First-principles data

Within r²SCAN, Co_Mg in MgO (space group Fm-3m) (in the q = +1 charge state) (remark: such values missed their lab check; the ground state's spin is unsure) is found to have an initial-state chemical shift of the O 1s binding energy with respect to the defect-free host, averaged over 6 atoms located 2.0 Å from the center of the defect of 1.08 eV. Within r²SCAN, a nearest-neighbor v_O–F_O pair in cubic Sc2O3 (space group Ia-3) (in the q = -3 charge state) (remark: such values missed their lab check) is found to have an initial-state chemical shift of the O 1s binding energy with respect to the defect-free host, averaged over 2 atoms located 4.2 Å from the center of the defect of -0.52 eV and an initial-state O 1s core-level binding energy shift relative to the pristine crystal for an atom 5.4 Å from the defect center of -0.79 eV. Within r²SCAN, a nearest-neighbor Ta_Hf–C_O pair in m-HfO2 (+3 charge state, on the oxygen site with 3 hafnium neighbors between 2.04 and 2.14 Å) (remark: such values missed their lab check) is found to have an initial-state O 1s core-level binding energy shift relative to the pristine crystal for an atom 1.5 Å from the defect center of 2.44 eV, an initial-state O 1s core-level binding energy shift relative to the pristine crystal for an atom 1.7 Å from the defect center of 2.43 eV, an initial-state O 1s core-level binding energy shift relative to the pristine crystal for an atom 2.3 Å from the defect center of 1.41 eV, an initial-state O 1s core-level binding energy shift relative to the pristine crystal for an atom 2.4 Å from the defect center of 1.25 eV, an initial-state O 1s core-level binding energy shift relative to the pristine crystal for an atom 2.6 Å from the defect center of 1.22 eV and an initial-state O 1s core-level binding energy shift relative to the pristine crystal for an atom 2.8 Å from the defect center of 1.05 eV. Au_Zr in monoclinic ZrO2 (space group P21/c) (in the q = +1 charge state) was studied in r²SCAN (remark: such values missed their lab check), where its initial-state O 1s core-level binding energy shift relative to the pristine crystal for an atom 2.9 Å from the defect center equals -0.46 eV, its initial-state O 1s core-level binding energy shift relative to the pristine crystal for an atom 3.5 Å from the defect center equals 0.20 eV, its initial-state O 1s core-level binding energy shift relative to the pristine crystal for an atom 3.7 Å from the defect center equals 0.23 eV and its initial-state O 1s core-level binding energy shift relative to the pristine crystal for an atom 4.3 Å from the defect center equals 0.33 eV. Within r²SCAN, Ga on Hf's site next to Sr on Hf's site in HfZrO4 (space group Pc) (polar orthorhombic phase, Hf and Zr in alternate (001) planes, charge -3) (remark: such values missed their lab check) is found to have an initial-state O 1s core-level binding-energy shift relative to the perfect crystal (single atom 4.1 Å from the defect center, lower value of the 2 inequivalent sites at that distance) of -0.83 eV and an O 1s BE shift vs. defect-free bulk in the initial-state approximation (single atom 4.1 Å from the defect centre, higher-valued of 2 environments at this distance) of -0.75 eV. N on O's site next to Ti on Ga's site in β-Ga2O3 (space group C2/m) (charge 0, on the O site with 3 Ga at 1.84 to 1.94 Å and the Ga site with 6 O at 1.94 to 2.07 Å) was studied in r²SCAN (remark: such values missed their lab check), where its initial-state chemical shift of the O 1s binding energy with respect to the defect-free host, averaged over 2 atoms located 3.6 Å from the center of the defect equals -0.07 eV and its initial-state chemical shift of the O 1s binding energy with respect to the defect-free host, averaged over 2 atoms located 3.7 Å from the center of the defect equals -0.07 eV. Within r²SCAN, Re_Ti in tetragonal TiSrO3 (in the q = +3 charge state) (remark: such values missed their lab check) is found to have an initial-state chemical shift of the O 1s binding energy with respect to the defect-free host, averaged over 6 atoms located 1.9 Å from the center of the defect of 1.22 eV and an initial-state chemical shift of the O 1s binding energy with respect to the defect-free host, averaged over 2 atoms located 4.3 Å from the center of the defect of 0.13 eV. A nearest-neighbor v_Al–Y_Al pair in α-Al2O3 (in the q = -3 charge state) was studied in r²SCAN (remark: such values missed their lab check), where its initial-state O 1s core-level binding energy shift relative to the pristine crystal for an atom 4.5 Å from the defect center equals -2.13 eV and its initial-state O 1s core-level binding energy shift relative to the pristine crystal for an atom 4.6 Å from the defect center equals -1.16 eV. Within r²SCAN, a nearest-neighbor Zr_Y–Al_Y pair in cubic Y2O3 (charge state +1, on the Y site with 6 O neighbors at 2.28 Å and the Y site with 6 O neighbors at 2.25–2.33 Å) (remark: such values missed their lab check) is found to have an initial-state O 1s core-level binding energy shift relative to the pristine crystal for an atom 1.6 Å from the defect center of 0.17 eV, an initial-state O 1s core-level binding energy shift relative to the pristine crystal for an atom 1.7 Å from the defect center of 0.08 eV, an initial-state chemical shift of the O 1s binding energy with respect to the defect-free host, averaged over 2 atoms located 2.5 Å from the center of the defect of 0.50 eV, an initial-state O 1s core-level binding energy shift relative to the pristine crystal for an atom 2.8 Å from the defect center of 0.48 eV, an initial-state O 1s core-level binding energy shift relative to the pristine crystal for an atom 2.9 Å from the defect center of 0.49 eV and an initial-state O 1s core-level binding energy shift relative to the pristine crystal for an atom 3.1 Å from the defect center of 0.42 eV. A nearest-neighbor v_O–Si_Hf pair in hafnon (HfSiO4) (in the q = -2 charge state) was studied in r²SCAN (remark: such values missed their lab check), where its initial-state O 1s core-level binding-energy shift relative to the perfect crystal (single atom 2.3 Å from the defect center, lower value of the 2 inequivalent sites at that distance) equals -1.26 eV, its O 1s BE shift vs. defect-free bulk in the initial-state approximation (single atom 2.3 Å from the defect centre, higher-valued of 2 environments at this distance) equals -0.38 eV, its initial-state O 1s core-level binding energy shift relative to the pristine crystal for an atom 2.5 Å from the defect center equals -1.18 eV, its initial-state O 1s core-level binding energy shift relative to the pristine crystal for an atom 2.6 Å from the defect center equals -1.64 eV, its initial-state O 1s core-level binding energy shift relative to the pristine crystal for an atom 2.7 Å from the defect center equals -1.49 eV and its initial-state O 1s core-level binding energy shift relative to the pristine crystal for an atom 2.9 Å from the defect center equals -0.37 eV. Within r²SCAN, a nearest-neighbor Zn_In–Mg_In pair in cubic In2O3 (0 charge state, on the indium site with 6 oxygen neighbors between 2.13 and 2.23 Å) (remark: such values missed their lab check) is found to have an initial-state O 1s core-level binding-energy shift relative to the perfect crystal (single atom 3.1 Å from the defect center, lower value of the 2 inequivalent sites at that distance) of -0.12 eV, an O 1s BE shift vs. defect-free bulk in the initial-state approximation (single atom 3.1 Å from the defect centre, higher-valued of 2 environments at this distance) of 1.91 eV, an initial-state O 1s core-level binding energy shift relative to the pristine crystal for an atom 3.5 Å from the defect center of -0.29 eV, an initial-state O 1s core-level binding energy shift relative to the pristine crystal for an atom 3.8 Å from the defect center of -0.12 eV, an initial-state O 1s core-level binding energy shift relative to the pristine crystal for an atom 5.7 Å from the defect center of 0.39 eV and an initial-state O 1s core-level binding energy shift relative to the pristine crystal for an atom 6.0 Å from the defect center of 0.33 eV. Within r²SCAN, a nearest-neighbor Mg_Si–B_Si pair in alpha-quartz SiO2 (in the q = -1 charge state) (remark: such values missed their lab check) is found to have an initial-state O 1s core-level binding energy shift relative to the pristine crystal for an atom 3.0 Å from the defect center of -2.78 eV, an initial-state Si 2p core-level binding energy shift relative to the pristine crystal for an atom 3.1 Å from the defect center of -0.83 eV, an initial-state O 1s core-level binding energy shift relative to the pristine crystal for an atom 3.1 Å from the defect center of -1.18 eV, an initial-state Si 2p core-level binding energy shift relative to the pristine crystal for an atom 3.5 Å from the defect center of -0.42 eV, an initial-state O 1s core-level binding energy shift relative to the pristine crystal for an atom 3.6 Å from the defect center of -0.82 eV and an initial-state Si 2p core-level binding energy shift relative to the pristine crystal for an atom 3.6 Å from the defect center of -0.60 eV.